Computed values

Task: estimate the SevenNet-0 (machine-learned potential) result for Co4HfZrSi4 (space group C2/m) (-2% uniaxial strain along [100]).
Answer: strain-induced change in total energy 2.692 meV/atom and stress along the uniaxial loading direction (positive for tension) -3.178 GPa

Task: estimate the PET-MAD-S 1.6 (machine-learned potential) result for BeCd4Zn3Te8 (space group Pm) (-1% biaxial strain in the (100) plane).
Answer: strain-induced change in total energy 1.398 meV/atom and average of the two in-plane principal stresses (tension taken as positive) -0.736 GPa

Task: estimate the PET-OMAD-S (machine-learned potential) result for Sn2Si3Ge5 (space group R3m) (+1.5% strain along [0001], no Poisson relaxation).
Answer: strain-induced change in total energy 1.995 meV/atom and stress along the uniaxial loading direction (positive for tension) 1.764 GPa

Q: What does PET-OMAD-S (machine-learned potential) give for a sheet of InI (-0.5% uniaxial strain in its plane, at right angles to a shortest lattice vector)?
A: The strain-induced change in total energy is 0.024 meV/atom and the uniaxial stress as force per unit width (positive for tension) is -0.027 N/m.

Q: What does PET-OMAD-S (machine-learned potential) give for WTaAs2 (space group Pmm2) ([001] axis strained uniaxially by -1%)?
A: The strain-induced change in total energy is 0.832 meV/atom and the stress along the uniaxial loading direction (positive for tension) is -1.657 GPa.

Task: estimate the DFT (LDA) result for R-Nb2O5 (+2% biaxial strain in (001), no Poisson relaxation).
Answer: strain-induced change in total energy 16.71 meV/atom and average of the two in-plane principal stresses (tension taken as positive) 9.454 GPa

Task: estimate the rigid-ion Morse (force field) result for TiGeSiO6 (space group P2) (-2% biaxial strain in the (001) plane).
Answer: strain-induced change in total energy 6.182 meV/atom and average of the two in-plane principal stresses (tension taken as positive) -2.972 GPa

Task: estimate the PET-OMat-S (machine-learned potential) result for Fe2PtPdNi4 (space group Amm2) (-1.5% uniaxial strain along [001]).
Answer: strain-induced change in total energy 1.193 meV/atom and stress along the uniaxial loading direction (positive for tension) -2.045 GPa

Q: What does PET-OMat-S+D3(BJ) (machine-learned potential) give for GeSi4C5 (space group I-4m2) (+1.2% uniaxial strain along [110])?
A: The strain-induced change in total energy is 1.573 meV/atom and the stress along the uniaxial loading direction (positive for tension) is 3.910 GPa.

Q: What does DFT (PBE) give for t-ZrO2 (-2.4% equibiaxial strain in (001))?
A: The strain-induced change in total energy is 22.64 meV/atom and the average of the two in-plane principal stresses (tension taken as positive) is -13.50 GPa.

Task: estimate the PET-OMat-S (machine-learned potential) result for Ta2O5 (space group Pmm2) (-2.4% uniaxial strain along [010]).
Answer: strain-induced change in total energy 4.989 meV/atom and stress along the uniaxial loading direction (positive for tension) -5.317 GPa

Task: estimate the SevenNet-0 (machine-learned potential) result for orthorhombic MgSiN2 (+2% strain along [100], no Poisson relaxation).
Answer: strain-induced change in total energy 3.927 meV/atom and stress along the uniaxial loading direction (positive for tension) 5.732 GPa